Simulation summary

Calculations on BiSbP2O10 (P-1) with GGA-PBE yield a formation enthalpy of -1.55 eV atom⁻¹.